First-principles data

According to PBEsol, hafnium ruthenium titanium nitride (HfRuTi2N4) (P4mm) has a formation energy per atom of -1.28 eV atom⁻¹.
At the PBEsol level, MgZnSe2 (R-3m) shows a Hill-averaged shear modulus G_H of 35.14 GPa, an E_Hill of 90.82 GPa, a C11 of 124.0 GPa, a C12 of 51.84 GPa and a C13 of 42.92 GPa.